crystal & case & functional & remark & result \\
\hline
pyrrole adsorbed on bare monoclinic ZrO2(-111) & coverage 0.75 per nm², intact & r2SCAN+rVV10 & - & adsorption energy (negative if bound) -1.28 eV \\
As vacancy near the As-terminated GaAs(001)/Al$_{2}$O$_{3}$ interface & 0.7 Å into the GaAs from interface 1, the upper As-terminated (001) face of GaAs against Al2O3, at a site bonded to 2 Al + 2 Ga, Fermi level at the VBM of GaAs, against grey As & HISS & one site in one model; the defect moves or rebonds away from this site; includes a wider rearrangement of the stack; not checked against measurements & formation energy (charge +1) 3.01 eV; formation energy (charge 0) 3.20 eV \\
pristine C54 TiSi$_{2}$(001) & O atom (in C3CoO3; bonded to C, and to Ti of the surface; O-C 1.18 Å, O-surface Ti 2.43 Å) of reacted Co(CO)3(NO) (split into C3CoO3 (on Si and Ti), N (on Si and Ti) and O (on Si and Ti)), coverage 0.64 per nm² & r2SCAN+rVV10 & the thin slab distorts; the surface is metastable, as it has a lower form; other products may be lower & height above the adsorbate-free surface's top heavy atom 2.4 Å \\
otherwise clean InN(10$\bar{1}$0) surface & reaction Al(CH3)2* + H* → AlCH3* + CH4(g) (elimination from an adsorbed fragment; the group's CH3 leaves with the other site's H) at two bonded surface atoms (In-H and N-Al(CH3)2), 1.61 nm² cell & r2SCAN+rVV10 & the surface rearranged as it relaxed & Bader charge of the reacting In atom at the transition state 1.04 e; Bader charge of the reacting H atom at the transition state -0.04 e; Bader charge of the reacting Al atom at the transition state 2.44 e; Bader charge of the reacting C atom at the transition state -0.57 e \\
amorphous In-Ga-Zn oxide (In:Ga:Zn = 1:1:2) & O atom (bonded to 2 Ga and 1 Zn at 1.84 to 2.03 Å), defect-free, quenched sample 8 & r2SCAN with semicore states & such values missed their lab check; a learned potential made the glass & quadrupole coupling C_Q of ¹⁷O 3.91 MHz \\
aqueous cleavage of the Si-O bond of SiF-O at a corner of the prism Si6O9, on the edge between its two triangles, whose other corners bear H (a cluster model of SiO2) by HF2⁻ & 3 further explicit waters, etchant at 1 mol/L, associative path & r2SCAN-D4/SMD//B3LYP-D4 & this method missed its lab check; the change with temperature is unreliable & log10 of the Eyring rate per bond in s⁻¹ (80 °C, 1 mol/L of etchant) 6.1 \\
H-terminated Si(100)-(2×1) (one H per dimer atom) & etch step (*Si)2(*SiH)Si• + Cl2(g) → (*Si)2(*SiH)SiCl + Cl(g) (the dangling bond taking Cl from Cl2), 1.18 nm² cell & r2SCAN+rVV10 & - & zero-point correction to the activation barrier (from the adsorbed state) -0.01 eV \\
charge-compensated In-doped tetragonal ZrO$_{2}$ (P42/nmc) with In on 6.25% of cation sites and vacancies on 1.56% of O sites & clamped to the polar phase's (001) plane at -2% biaxial strain, in its own lowest orientation, one quasi-random Zr30In2O63 cell & r²SCAN & the same calculation in r2SCAN+rVV10 missed its lab check & energy relative to the polar Pca21 film 8.4 meV per formula unit \\
amorphous In-Ga-Zn oxide (In:Ga:Zn = 2:1:3) & O atom (bonded to 2 Ga and 2 Zn; 2.49 Å from the defect) at an O vacancy holding one H (charge +1; as H on metal; the missing O was bonded to 1 In, 1 Ga and 2 Zn; nearest metals Zn at 1.8 Å, Zn at 1.9 Å, In at 2.2 Å, Ga at 2.3 Å and Zn at 3.4 Å) & r²SCAN & not checked against measurements; a learned potential made the glass; without the cell's charged background, about 0.2 eV higher per unit of positive charge; with the core hole its sign may differ & initial-state O 1s binding-energy shift (relative to its element's mean in the defect-free film) 0.92 eV; initial-state O 1s binding-energy shift (relative to the same atom without the defect) 0.67 eV \\
non-crystalline In-Ga oxide of metal composition In:Ga = 3:1 & Ga atom (bonded to 4 O; 3.45 Å from the defect) at an O vacancy (charge 0; the missing O was bonded to 2 In and 2 Ga; nearest metals Ga at 1.7 Å, In at 2.3 Å, Ga at 2.4 Å, In at 2.5 Å and Ga at 3.5 Å) & HSE06 on r2SCAN geometries & such values missed their lab check; a learned potential made the glass; the structure isn't a minimum in HSE06; it may ionize in a larger cell & quadrupole coupling C_Q of ⁷¹Ga 13.8 MHz \\
elementary step RhO(hfac)* ⟶ Rh(hfac)* + O* on Rh(100) & hfac: hexafluoroacetylacetonate & harmonic transition-state theory on optB88-vdW//rev-vdW-DF2 & the same calculation in rev-vdW-DF2 missed its lab check on barriers & log10 of the forward rate constant in s⁻¹ (200 °C) 8.1; log10 of the forward rate constant in s⁻¹ (300 °C) 9.0; log10 of the forward rate constant in s⁻¹ (400 °C) 9.7 \\
O diffusion along the coherent interface of W(001) with TiN(001) & matched at 1:1 surface cells, rotated by 0°, TiN strained by 5.9% and 5.9% & RPBE & the same calculation in r2SCAN missed its lab check; an idealized interface & activation energy including any defect formation (along [010]) 0.36 eV; activation energy including any defect formation (along [-100]) 0.36 eV; activation energy in the easiest direction minus the bulk's 0.15 eV; activation energy in the easiest direction minus the bulk's, plus the segregation energy -1.30 eV \\
non-crystalline Ga-Zn oxide of metal composition Ga:Zn = 1:2 & Zn atom (with a share of the trapped electrons; neighbours O at 1.93, 1.98 and 1.99 Å; nearest metal Ga at 2.47 Å; 1.51 Å from the defect) at an O vacancy (charge 0; the missing O was bonded to 1 Ga and 2 Zn; nearest metals Ga at 1.5 Å, Zn at 1.5 Å, Zn at 2.1 Å, Ga at 3.2 Å and Zn at 3.4 Å) & LAK on r2SCAN geometries & such values missed their lab check; a learned potential made the glass & quadrupole coupling C_Q of ⁶⁷Zn 10.2 MHz; field-gradient asymmetry η 0.26 \\
α-cristobalite SiO2(101) with 4.9 single silanols per nm² & Si atom (in C5H14OSbSeSi; bonded to 3 C and Se) of the adsorbed product of the step O-Sb(OEt)2* + Se(SiMe3)2 → O-Sb(OEt)(Se(SiMe3))* + SiMe3(OEt) (earlier: Sb(OEt)3 binds at O-H and loses OEt as EtOH), coverage 0.61 per nm² & HSE06 ΔSCF on r2SCAN+rVV10 geometries & not checked against measurements; the product may have lower forms; less sure, as electrons probably drifted into a level that the hole pulls down & core-level Si 2p3/2 binding-energy shift (relative to Si bonded to 3 C and Se in gaseous Se(SiMe3)2) 0.02 eV \\
B20 CoSi(001) / N-terminated rock-salt TaN(111), 7 atomic planes thick / B20 CoSi(001) & listed from the bottom up, matched at 5:12:5 surface cells, strained by up to 2.7%, each crystal's close-packed rows turned from the last one's by 7° then 7° & LDA + Landauer transport & the same calculation in r2SCAN missed its lab check on sharp joins of pure metals; an idealized interface; a layer is distorted or partly rebuilt; sensitive to the cell, as the crystal has few channels; its magnetic state is unsure & specific resistance 72.9 fΩ m²; mean electron reflection probability 85.7 %; Landauer conductance per area 0.01176 ×10¹⁵ S/m² \\
gas-phase dissociative ionization e⁻ + Te(NMe2)2 → Te(NMe2) + NMe2⁺ (rearranged) + 2 e⁻ & - & r2SCAN-D4//ωB97X-D3(BJ) & not checked against measurements & thermochemical threshold energy at 0 K 7.46 eV \\
HBr adsorbed on bare tetragonal SrTiO3(001), SrO-ended & coverage 0.83 per nm², intact & HSE06-D3//r2SCAN+rVV10 & not checked against measurements; the real surface's reconstruction is left out; at best metastable, as a reacted form is lower in r2SCAN+rVV10 & adsorption energy (negative if bound) -0.50 eV \\
amorphous InGaZnO4 of low density (5.24 g/cm³) & O atom (of a hydroxyl; neighbours Ga at 1.86 Å (which has 4 O), Zn at 1.92 Å (4 O); H at 0.982 Å; 0.98 Å from the defect) at interstitial H (charge +1; as a hydroxyl; nearest metals Ga at 2.4 Å, Zn at 2.4 Å, In at 3.1 Å, Ga at 3.3 Å and Ga at 3.3 Å) & r2SCAN with half a core hole & such values missed their lab check; a learned potential made the glass & shift of the onset of the O K-edge absorption (relative to the same atom without the defect) 1.93 eV; shift of the centroid of the O K-edge absorption (relative to the same atom without the defect) 1.53 eV \\
amorphous In$_{2}$O$_{3}$ & O atom (bonded to 4 In; 2.82 Å from the defect) at an O vacancy holding one H (charge +1; as H on metal; the missing O was bonded to 4 In; nearest metals In at 2.0 Å, In at 2.4 Å, In at 2.5 Å, In at 2.6 Å and In at 3.4 Å) & HSE06 on r2SCAN geometries & such values missed their lab check; a learned potential made the glass; the sign means little, as η is near 1 & quadrupole coupling C_Q of ¹⁷O 1.90 MHz \\
bare tetragonal W$_{2}$N(001), of the β-Mo$_{2}$N type & ordered monolayer of the thiol C8H18S (R-SH → RS* + ½ H2, R = octyl), 3.64 molecules per nm², 2 per cell & optB88-vdW on rev-vdW-DF2 geometries & this kind of calculation missed its lab check; such changes were mostly too negative; noisy by about 0.05 eV & change in work function on coating -0.83 eV \\
surface reaction Ir(C$_{2}$H$_{4}$)$_{2}$_ads → Ir(C$_{2}$H$_{4}$)_ads + C$_{2}$H$_{4}$_ads over Ir(100) & - & r2SCAN+rVV10//rev-vdW-DF2 & this method puts whole depositions too far uphill; a bond is so stretched that an adsorbate may be little more than its pieces & reaction energy (each species adsorbed separately) -0.20 eV \\
the gas-phase protolysis SiCl(CH3)2(OCH3) + CH3OH → SiCl(CH3)(OCH3)2 + CH4 & - & transition-state theory with Eckart tunneling on PW6B95-D3(BJ)//ωB97X-D3(BJ) & the same calculation in ωB97M-V missed its lab check on rates & log10 of the rate constant in cm³ molecule⁻¹ s⁻¹ (100 °C, high-pressure limit) -36.9; log10 of the rate constant in cm³ molecule⁻¹ s⁻¹ (200 °C, high-pressure limit) -32.4; log10 of the rate constant in cm³ molecule⁻¹ s⁻¹ (300 °C, high-pressure limit) -29.5; log10 of the rate constant in cm³ molecule⁻¹ s⁻¹ (400 °C, high-pressure limit) -27.3 \\
one Zn adatom at the triangular-microfaceted B step of the Cu(111) surface & - & RPBE & the same calculation in r2SCAN+rVV10 missed its lab check on metal adatoms & adsorption energy at the step's foot, from the free atom (negative if bound) -1.151 eV \\
the aqueous cleavage of the Si-C bond of SiF3-C6H5 (a cluster model of a low-k film, as made or after a plasma) by water & 3 further explicit waters, in pure water, associative path & ωB97M-V/C-PCM//B3LYP-D4 & this method missed its lab check & Gibbs energy of the reactant complex relative to the separated reactants (25 °C) 26.2 kJ/mol; Gibbs energy of the first transition state relative to the separated reactants (Si-O forms, 25 °C) 34.7 kJ/mol; Gibbs energy of the intermediate relative to the separated reactants (adduct, 25 °C) 25.5 kJ/mol; Gibbs energy of the second transition state relative to the separated reactants (Si-C breaks and 3 H transfers, 25 °C) 128.1 kJ/mol; Gibbs energy of the product complex relative to the separated reactants (25 °C) -68.7 kJ/mol \\